Simulation summary

calcium lead hafnium oxide (CaPbHf2O6) (No. 123) / GGA-PBE (remark: without LO-TO splitting) / highest optical phonon frequency at Γ: 778 1/cm
Sn3SSeTe (No. 156) / DFT-LDA / mean atomic volume: 26.6 Å3/atom
Rb3Cs3O2Br2 (No. 69) / GGA-PBE / mean atomic volume: 37.8 Å3/atom
hafnium carbide (HfC) (No. 225), lattice fixed to that of TiC / WC / average DOS within approximately ±0.2 eV of the Fermi level: 0.122 states/eV per atom / modulus of rigidity (Hill average): 290.9 GPa / polycrystalline Young's modulus (Hill): 740.1 GPa / elastic constant C11: 1176 GPa / elastic constant C12: 224.2 GPa / elastic constant C44: 206.9 GPa; vs measured: unstrained HfC (B1 NaCl, Fm-3m): shear modulus = 193 GPa; unstrained HfC (face-centered cubic, Fm-3m): Young's modulus = 425 GPa